{"compound": "V_O near the SiO2/Si0.75Ge0.25(001) interface, Si0.75Ge0.25 strained to Si", "system": "0.9 Å into the Si0.75Ge0.25 from interface 1, total charge 0, reaction: among the atoms of Si-Si + NH3, a step that breaks N-H and forms Si-H", "method": "r2SCAN meta-GGA", "remark": "one path at one site in one model; a more direct path may be much lower; not checked against measurements", "E_TS − E(site⁰) − E(NH3, gas) [eV]": 0.15}